Calculated properties

With LDA, we obtain for V_Ga^{×} (site 2 of 3) in ordered Ga0.5Al0.5N (No. 8) (supercell of 36 atoms) a net spin moment of the cell of 2.998 μB and a largest spin moment on one atom of 0.225 μB.
With r²SCAN, we obtain for a neutral P vacancy in B6P (R-3m) (28-atom cell) a net spin moment of the cell of 0.999 μB and a largest spin moment on one atom of 0.331 μB.
Calculations on C_N in alpha-LiH2N (No. 82) (C doping level: 25%) with PBE+D3(BJ) yield a net spin moment of the cell of 1 μB and a largest spin moment on one atom of 0.669 μB.
With PBE, we obtain for V_Ga^{×} in ordered Ga0.5Al0.5P (No. 115) (supercell of 32 atoms) (remark: doubtful: the moment doesn't fit the electron count, so bands are partly filled on this k-mesh) a net spin moment of the cell of 1.889 μB and a largest spin moment on one atom of 0.372 μB.
With PBE, we obtain for Te_Sb in Na9Sb2P (No. 12) (1/4 substitution) (remark: doubtful) a net spin moment of the cell of 0.015 μB and a largest spin moment on one atom of 0.001 μB.
Calculations on N_O in calcite-type MgCO3 (1/18 substitution) with SCAN yield a net spin moment of the cell of 1 μB and a largest spin moment on one atom of 0.598 μB.
With r²SCAN, we obtain for Ge substituting for Ga (site 4 of 6) in Ga2PAs (P3m1) (1 in 18) (remark: doubtful) a net spin moment of the cell of 0.375 μB and a largest spin moment on one atom of 0.060 μB.
Calculations on P_Se in HfSn2S5Se (No. 156) (1/4 substitution) with PBE (remark: doubtful: the moment doesn't fit the electron count, so bands are partly filled on this k-mesh) yield a net spin moment of the cell of 0.778 μB and a largest spin moment on one atom of 0.324 μB.
Calculations on P_Se (site 1 of 2) in ordered In0.25Ga0.75Se0.5S0.5 (No. 156) (1/8 substitution) with vdW-DF (remark: doubtful: the moment doesn't fit the electron count, so bands are partly filled on this k-mesh) yield a net spin moment of the cell of 0.554 μB and a largest spin moment on one atom of 0.109 μB.
With r²SCAN, we obtain for N_O (site 4 of 4) in ordered Ba0.5Sr0.5TiO3 (No. 99) (N doping level: 4.17%) a net spin moment of the cell of 1 μB and a largest spin moment on one atom of 0.467 μB.
With PBEsol, we obtain for N_O (next to 2 Mg and 2 Zn) in MgZn2O3 (No. 36) (N doping level: 16.7%) a net spin moment of the cell of 1 μB and a largest spin moment on one atom of 0.397 μB.
Calculations on a neutral In-on-Sb antisite in In4P2AsSb (Amm2) (32-atom cell) with r²SCAN (remark: doubtful) yield a net spin moment of the cell of 0.444 μB and a largest spin moment on one atom of 0.041 μB.
With PBEsol+D3(BJ)+U, we obtain for Ga_Zn (next to 2 S, 1 Se and 1 Te) in Zn6SeS2Te3 (No. 157) (1/18 substitution) (remark: doubtful) a net spin moment of the cell of 0.216 μB and a largest spin moment on one atom of 0.054 μB.
With PBE, we obtain for H_i^{×} in rock-salt SrO (No. 225) (supercell of 32 atoms) a net spin moment of the cell of 0.998 μB and a largest spin moment on one atom of 0.065 μB.
With LDA, we obtain for V_Mo^{×} (next to 3 S and 3 Te) in ordered MoS1.5Te0.5 (No. 156) (supercell of 24 atoms) (remark: doubtful) a net spin moment of the cell of 0.000 μB.
With PBE+D3(BJ), we obtain for V_In^{×} (site 4 of 4) in ordered Al0.4In0.4Ga0.2P (No. 6) (supercell of 40 atoms) (remark: doubtful: the moment doesn't fit the electron count, so bands are partly filled on this k-mesh) a net spin moment of the cell of 0.569 μB and a largest spin moment on one atom of 0.204 μB.